According to r²SCAN, CaHf2Pd3 (P4/mmm) (remark: metallic, and in good metals electrons carry most of the heat) has a B/G of 2.89, a longitudinal sound velocity of 3.85 km/s, a speed of sound (transverse waves) of 1.87 km/s, an average sound speed v_avg of 2.11 km/s, a Debye temperature (Θ_D) of 232 K and a minimum lattice thermal conductivity of 0.58 W/m·K.
According to r²SCAN, MgIn11 (P4/mmm, no. 123) has a n(In 5s) per atom summed over filled states of 1.3, a band center ε_5s − E_F of occupied In states of -4.60 eV, a n(In 5p) per atom summed over filled states of 1.8 and a band center ε_5p − E_F of occupied In states of -3.50 eV.